[r²SCAN] InGaZnO4 in the amorphous state, O atom (bonded to 2 In, 1 Ga and 1 Zn; to 1 In, 1 Ga and 1 Zn without the defect; 3.55 Å from the defect) at an O vacancy holding one H (charge +1; as H on metal; the missing O was bonded to 1 In and 3 Zn; nearest metals Zn at 1.9 Å, Zn at 2.0 Å, In at 2.0 Å, Zn at 2.8 Å and Zn at 3.3 Å) (remark: not checked against measurements; a learned potential made the glass; includes a lasting rearrangement of the glass; without the cell's charged background, about 0.2 eV higher per unit of positive charge; with the core hole its sign may differ): initial-state O 1s binding energy relative to the average for oxygen in the defect-free film = 0.13 eV, defect-induced initial-state shift in the O 1s binding energy of the same atom = 0.07 eV
[r²SCAN] amorphous multicomponent oxide with In, Ga and Zn cations in a mole ratio of 1:1:2, O atom (bonded to 2 Ga; to 3 Ga without the defect; 1.70 Å from the defect) at interstitial H (charge -1; as a hydroxyl; nearest metals Zn at 2.3 Å, Zn at 2.4 Å, In at 2.5 Å, Ga at 2.6 Å and Ga at 2.8 Å) (remark: not checked against measurements; a learned potential made the glass; it may ionize in a larger cell; metals trap two of the electrons, and in HSE06 such forms are almost never as stable as charge +1; without the cell's charged background, about 0.2 eV higher per unit of positive charge; with the core hole its sign may differ): initial-state O 1s binding energy relative to the average for oxygen in the defect-free film = -0.01 eV, defect-induced initial-state shift in the O 1s binding energy of the same atom = -0.66 eV
[r²SCAN] amorphous indium gallium oxide with an atomic In:Ga ratio of 1:1, O atom (bonded to 1 In and 2 Ga; 1.70 Å from the defect) at interstitial H (charge -1; as a hydroxyl; nearest metals Ga at 2.5 Å, Ga at 2.5 Å, Ga at 2.5 Å, In at 2.5 Å and Ga at 3.1 Å) (remark: not checked against measurements; a learned potential made the glass; metals trap two of the electrons, and in HSE06 such forms are almost never as stable as charge +1; includes a lasting rearrangement of the glass; without the cell's charged background, about 0.2 eV higher per unit of positive charge; with the core hole its sign may differ): initial-state O 1s binding energy relative to the average for oxygen in the defect-free film = -0.10 eV, defect-induced initial-state shift in the O 1s binding energy of the same atom = 0.36 eV
[r²SCAN] amorphous In-Ga oxide (In:Ga = 1:5), O atom (bonded to 2 In and 1 Ga; 3.59 Å from the defect) at an O vacancy (charge 0; the missing O was bonded to 2 In and 2 Ga; nearest metals In at 2.0 Å, In at 2.0 Å, Ga at 2.1 Å, Ga at 2.5 Å and Ga at 3.1 Å) (remark: not checked against measurements; a learned potential made the glass; with the core hole its sign may differ): initial-state O 1s binding energy relative to the average for oxygen in the defect-free film = -0.24 eV, defect-induced initial-state shift in the O 1s binding energy of the same atom = -0.07 eV
[r²SCAN] amorphous In-Ga-Zn oxide (In:Ga:Zn = 1:3:2), O atom (bonded to 2 In and 2 Ga; 3.93 Å from the defect) at an O vacancy (charge +2; the missing O was bonded to 2 Ga and 1 Zn; nearest metals Ga at 2.3 Å, Zn at 2.7 Å, Ga at 3.2 Å, Ga at 3.4 Å and Zn at 3.5 Å) (remark: not checked against measurements; a learned potential made the glass; without the cell's charged background, about 0.2 eV higher per unit of positive charge; with the core hole its sign may differ): initial-state O 1s binding energy relative to the average for oxygen in the defect-free film = 0.80 eV, defect-induced initial-state shift in the O 1s binding energy of the same atom = -0.06 eV
[r²SCAN] amorphous multicomponent oxide with In, Ga and Zn cations in a mole ratio of 10:1:1, O atom (of a hydroxyl; neighbours Zn at 2.06 Å (which has 4 O), In at 2.24 Å (6 O), In at 2.30 Å (6 O); H at 0.972 Å; 0.97 Å from the defect) at interstitial H (charge -1; as a hydroxyl; nearest metals Zn at 2.5 Å, In at 2.6 Å, In at 2.7 Å, In at 3.4 Å and In at 3.6 Å) (remark: not checked against measurements; a learned potential made the glass; it may ionize in a larger cell; metals trap two of the electrons, and in HSE06 such forms are almost never as stable as charge +1; includes a lasting rearrangement of the glass; without the cell's charged background, about 0.2 eV higher per unit of positive charge; with the core hole its sign may differ): initial-state O 1s binding energy relative to the average for oxygen in the defect-free film = 1.30 eV, defect-induced initial-state shift in the O 1s binding energy of the same atom = 0.99 eV